Computed values

Formula; Symmetry; Case; Functional; Remark; Result
amorphous Ga-Zn oxide (Ga:Zn = 1:5); -; "O atom (bonded to 3 Ga; 2.82 Å from the defect) at an O vacancy holding one H (charge -1; as H on metal; the missing O was bonded to 2 Ga and 1 Zn; nearest metals Ga at 1.6 Å, Zn at 2.0 Å, Ga at 2.9 Å, Zn at 3.0 Å and Zn at 3.3 Å)"; LAK on r2SCAN geometries; "such values missed their lab check; a learned potential made the glass; metals trap two of the electrons, and in HSE06 such forms are almost never as stable as charge +1"; C_Q (e²qQ/h) of ¹⁷O 5.44 MHz
baddeleyite (ZrO₂); -; Nb-vacancy pair (Nb_Zr–V_O), charge 0, spin 1/2, on the O site with 4 Zr at a mean 2.21 Å, about C1 symmetry, nucleus: Zr with 6 O at 2.04 to 2.25 Å, 3.46 Å from the atom with the most spin; PBEsol on HSE06 geometries; -; Voronoi spin population of the atom 0.019 electrons
cyclo[C(O)CHCHCHCHCH] surface species on rhodium (100); -; -; rev-vdW-DF2; -; "minimum bond length from adsorbed-species oxygen to surface rhodium 2.28 Å; minimum bond length from adsorbed-species carbon to surface rhodium 2.08 Å; r(O–C) within the adsorbate 1.35 Å; largest C-C bond length inside the adsorbate 1.46 Å"
the reaction Al(CH2CHCH2)(C2H5)* → Al(C2H5)* + CH2CHCH2* on Al-terminated NiAl(100); -; -; RPBE//rev-vdW-DF2; this method puts whole depositions too far uphill; reaction energy at infinite separation of the adsorbed species -0.92 eV
reaction Si2Cl6* → 2 SiCl3* on Si-terminated IrSi(011) (axes b < a < c) precovered with 19.1 Ir per nm²; -; surface cell area 1.57 nm²; harmonic transition-state theory on r2SCAN+rVV10//rev-vdW-DF2; "the same calculation in rev-vdW-DF2 missed its lab check on clean surfaces' barriers; the surface itself rearranges; DFT didn't follow the whole path; the saddle is mainly another motion than the bond's breaking; may be too fast, as any rise to the separated fragments isn't counted"; "log10 kf(200 °C) in s⁻¹ 5.2; log10 kf(300 °C) in s⁻¹ 6.4; log10 kf(400 °C) in s⁻¹ 7.3"
α-Al2O3; R-3c; Ge on Al's site next to N on O's site, in its lowest form at each charge; r2SCAN meta-GGA; "the supercell may bias an open shell's anisotropy; not checked against measurements"; "dE_f/dε_∥ ((001) biaxial strain, tension positive, charge state +1, EF = E_VBM) -32 meV/%; strain derivative of the defect formation energy for uniaxial stress along [100] (tensile strain positive), charge state +1, EF at the VBM, minimum over defect orientations -31 meV/%; formation energy change per unit tensile strain under [100] uniaxial stress, highest value over orientations, q = +1, EF at the valence band maximum -1 meV/%"
4H-SiC; P6₃mc; Be replacing C (Be_C), 4H polytype, charge +3, spin 1/2, on the quasi-cubic site of C, about C1 symmetry, nucleus: Si with 3 C at 1.85 to 1.88 Å, with the most spin; r2SCAN on HSE06 geometries; -; Voronoi spin population of the atom 0.237 electrons
wurtzite AlN; -; Ge-vacancy pair (Ge_Al–V_N), charge +1, spin 1/2, about Cs symmetry, nucleus: Ge with 3 N at 1.93 Å, part of the defect and with the most spin; HSE06 hybrid DFT; the isotropic part lacks core polarization; "smallest-magnitude principal value of the ⁷³Ge hyperfine tensor -404 MHz; intermediate-magnitude principal value of the ⁷³Ge hyperfine tensor -405 MHz; ⁷³Ge A-tensor eigenvalue of largest magnitude -433 MHz"
hydroxylated m-HfO₂(1̄11) termination (per nm²: 2.3 terminal OH, 2.3 μ-OH, 2.3 H₂O); -; "surface O atom (bonded to 2 H and Hf; donating an H bond to F; 0.2 Å above the adsorbate-free surface's top heavy atom) beside reacted HF (split into F (on Hf) and H (on O)), surface coverage 0.76 nm⁻²"; PBEsol ΔSCF on r2SCAN+rVV10 geometries; "its lab check passed, but had no case like this; other products may be lower"; "binding energy Eb of the oxygen 1s level with respect to the vacuum level of the surface without adsorbates (calibrated to one measured line) 538.45 eV; XPS chemical shift of O 1s from the substrate component 3.57 eV"
polar o-HfO₂ with 6.25% of the cations replaced by Tb and 1.56% of the O sites left vacant as compensation; -; no applied stress, one quasirandom Hf₃₀Tb₂O₆₃ supercell, lowest-energy route found for polarity inversion of 32 f.u., path unconstrained; HSE06 on r2SCAN+rVV10 geometries; not checked against measurements; ferroelectric switching barrier 60.7 meV per formula unit
outward H diffusion at the Si-terminated (101̄1) facet of hexagonal MoSi₂; -; initial state: most stable subsurface site down to 2.15 Å, final state: most stable surface site, 1.4 H atoms nm⁻²; rev-vdW-DF2; not checked against measurements; "ZPE-uncorrected overall barrier 0.01 eV; ZPE(TS) − ZPE(IS) -0.03 eV; frequency prefactor evaluated at 300 °C 8.6e+12 s⁻¹"
single Mg atom adsorbed at the B step edge (triangular microfacet) of Au(111); -; -; transition-state theory on PBEsol with r2SCAN+rVV10's prefactor; the same calculation in r2SCAN+rVV10 missed its lab check on barriers; "rate constant k(25 °C) per path for hops along the step's lower edge 9.8e+08 s⁻¹; rate constant k(100 °C) per path for hops along the step's lower edge 4.8e+09 s⁻¹; rate constant k(250 °C) per path for hops along the step's lower edge 2.9e+10 s⁻¹; rate constant k(400 °C) per path for hops along the step's lower edge 7.9e+10 s⁻¹"
amorphous phase of In-Ga-Zn-O with 4:1:1 cation stoichiometry; -; O atom (bonded to 3 In and 1 Zn at 2.04 to 2.19 Å), quenched, defect-free, sample ID 7; LAK on r2SCAN geometries; "such values missed their lab check; a learned potential made the glass"; C_Q (e²qQ/h) of ¹⁷O -1.96 MHz
aqueous oxidation of the Si-C bond of Si(OSiH₃)₂(OH)-CH₃ (a cluster model of a low-k organosilicate) by peracetic acid; -; with 3 extra water molecules treated explicitly, 1 mol L⁻¹ etchant, oxidation via a multistep mechanism; LC-ωPBE-D3(BJ)/SMD//B3LYP-D4; this method missed its lab check; "activation free energy at 25 °C (largest rise from the reactants or any earlier minimum) 182.5 kJ mol⁻¹; log10 k (Eyring, per bond, k in s⁻¹, 25 °C, 1 M etchant) -19.2"
one Ne atom on free-standing monolayer 1H-MoS2 with a vacancy of one Mo and three of its S neighbours (cut from the upper face); -; in its physisorption well on the way out below; r2SCAN+rVV10; the defect has reconstructed, with an atom moved to another site; total magnetic moment 0.00 μ_B
Si-on-Al substitutional defect near the amorphous Al₂O₃/amorphous InGa₃Zn₂O₈ heterointerface; -; at a depth of 1.9 Å in amorphous Al₂O₃ from interface 2, 4-fold coordinated by O; HSE06 hybrid DFT; "one site in one model; shallow levels aren't counted"; q for E_VBM ≤ EF ≤ E_CBM in a-InGa₃Zn₂O₈ 1 e